| Compound | System | Functional | Transition-state Bader charge of the reacting Ga atom [e] | Transition-state Bader charge of the reacting C atom [e] | Transition-state Bader charge of the reacting N atom [e] | Transition-state Bader charge of the reacting H atom [e] |
|---|---|---|---|---|---|---|
| otherwise uncovered (10-10) GaN at a lateral lattice strain of +3.0% | reaction NH3(g) + CH3* → NH2* + CH4(g) (exchange with a surface group; the molecule's H atom bonds to the surface group's C atom, and the rest of the molecule stays on the surface) at a surface Ga atom, N-H at a neighbouring site, 1.40 nm² periodic surface cell | r2SCAN+rVV10 | 1.64 | -0.41 | -1.26 | 0.34 |